{"compound": "Mg2CaK2Te4", "space_group": "C2/m", "method": "DFT (r2SCAN)", "remark": "doubtful", "directionally averaged hole effective mass (harmonic mean) [m₀]": 0.801}
{"compound": "NbAlBa2O6", "space_group": "Fm-3m", "system": "uniaxial strain ∥ [111]: +2%", "method": "DFT (r2SCAN)", "static dielectric constant ε0": 31.6}
{"compound": "Al2ScLuO6", "space_group": "R3", "method": "DFT-PBEsol", "θD^el [K]": 621.5}
{"compound": "ordered Cs0.5Na0.5MgP", "space_group": "P4mm", "method": "hybrid DFT (HSE06)", "computed band gap [eV]": 1.90}
{"compound": "Zn5Mo", "space_group": "Cmmm", "method": "BLYP", "DOS within ~0.2 eV of EF [states/eV per atom]": 0.358}
{"compound": "WAuNi2", "space_group": "I-4m2", "method": "r²SCAN+rVV10", "volume [Å³ per atom]": 13.2}
{"compound": "Al2Co3Si", "space_group": "P4/mmm", "method": "HSE12", "DOS within ~0.2 eV of EF [states/eV per atom]": 0.247, "spin polarization near the Fermi level [%]": -7.81, "maximum site-projected spin moment [Bohr magnetons]": 1.121}
{"compound": "Al2BP2As", "space_group": "I-4m2", "method": "DFT-PBEsol", "B0 [GPa]": 97}
{"compound": "Ag2AuTlTiSe4", "space_group": "P-42m", "system": "on the lattice of Ag2AuTlTiS4", "method": "hybrid DFT (HSE06)", "remark": "without LO-TO splitting", "top zone-centre optical mode [cm^-1]": 330}
{"compound": "CdPbO2", "space_group": "Pnma", "system": "at 8 GPa", "method": "vdW-DF", "volume [Å³ per atom]": 15.7}
{"compound": "ordered Mg1.75Zn0.25Ge", "space_group": "P-43m", "method": "DFT-PBEsol", "θD^el [K]": 396.3}
{"compound": "ordered In0.4Ga0.6As0.4Sb0.6", "space_group": "Imm2", "method": "hybrid DFT (HSE06)", "computed direct gap Eg,dir [eV]": 0.295}